* glassy InGaZnO<sub>4</sub>, Ga atom (bonded to 4 O; to 5 O without the defect; 3.48 Å from the defect) at an O vacancy (charge +2; the missing O was bonded to 1 In, 1 Ga and 1 Zn; nearest metals Ga at 2.1 Å, Zn at 2.1 Å, In at 2.5 Å, Ga at 3.0 Å and Zn at 3.4 Å): HSE06 on r²SCAN geometries (remark: such values missed their lab check; a learned potential made the glass) quadrupole coupling C_Q of ⁷¹Ga 29.1 MHz
* bare Mo(110), reaction GaMe3 → C3H8Ga* + H* (by C-H scission; GaMe3 = trimethylgallium), 1.12 nm² cell: r²SCAN+rVV10 (remark: this method missed its lab check on barriers; a lower, reacted state exists) activation barrier (from the adsorbed state) 0.49 eV
* Pca2₁ Hf<sub>0.5</sub>Zr<sub>0.5</sub>O<sub>2</sub> with 6.25% Ge on the cation sites, on a (001) polar-phase template at -2% epitaxial strain, in its own energetically favored orientation, one Hf<sub>15</sub>Zr<sub>15</sub>Ge<sub>2</sub>O<sub>64</sub> quasirandom configuration: r²SCAN+rVV10 effective coordination number of O 3.2, mean bond length of O 2.112 Å
* L12 Al<sub>3</sub>Sc, Al-site In: r²SCAN (remark: not checked against measurements) lowest principal value of the elastic dipole (positive if it expands the crystal) 3.5 eV, middle principal value of the elastic dipole (positive if it expands the crystal) 4.4 eV, highest principal value of the elastic dipole (positive if it expands the crystal) 4.4 eV
* unsupported (110) nanosheet comprising 8 cationic layers of orthorhombic Pca21-HfO<sub>2</sub>, c-axis polarization, 1 NH<sub>3</sub> added to each side of the slab, in-plane cell area 36 Å²: one-shot HSE06 on r²SCAN+rVV10 orbitals and geometries (remark: not checked against measurements; sensitive to the arrangement of H; the k-mesh can miss a band edge) electron affinity (from the bulk band edge, mean of both faces) 0.81 eV
* AlHBr<sub>2</sub>(ads) on W(110): detailed balance with unit sticking on r²SCAN+rVV10//rev-vdW-DF2 (remark: the same calculation in rev-vdW-DF2 missed its lab check on binding energies; some starts fell apart, so it may be short-lived) log10 of the desorption rate constant in s⁻¹ (200 °C) -18.0, log10 of the desorption rate constant in s⁻¹ (300 °C) -12.0, log10 of the desorption rate constant in s⁻¹ (400 °C) -7.7
* scission by HF(aq) with H<sub>3</sub>PO<sub>4</sub>(aq) of the Si–N bond in the Si(NH<sub>2</sub>)<sub>3</sub>-NH<sub>2</sub> cluster model of SiN_x, 3 additional explicit water molecules, 1 M preassociated etchant, associative pathway: r²SCAN-D4/SMD//B3LYP-D4 (remark: this method missed its lab check; the change with temperature is unreliable; ωB97M-V's Si-N barriers are far below those from measured etch rates) log10 of the Eyring rate per bond in s⁻¹ (80 °C, 1 mol/L of preassociated etchant) -3.2, log10 of the Eyring rate per bond in s⁻¹ (160 °C, 1 mol/L of preassociated etchant) 0.0
* the aqueous cleavage of the Zr-N bond of Zr(OH)3-NH2 (a cluster model of the oxidised surface of a nitride of Zr) by F⁻, 3 further explicit waters, etchant at 1 mol/L, a path on which the metal first binds the new group: ωB97M-V/SMD//B3LYP-D4 (remark: this method missed its lab check; the metal has fewer neighbors than in many solids, so may react far more easily than its film; the metal may hold too few waters; ωB97M-V's barriers on metals are below measured ones) gas-phase electronic part of the Gibbs energy barrier at 25 °C 9.9 kJ/mol, continuum solvation part of the Gibbs energy barrier at 25 °C 24.2 kJ/mol, zero-point part of the Gibbs energy barrier at 25 °C 2.2 kJ/mol, thermal enthalpy part of the Gibbs energy barrier at 25 °C -2.9 kJ/mol, entropic (-TΔS) part of the Gibbs energy barrier at 25 °C 5.6 kJ/mol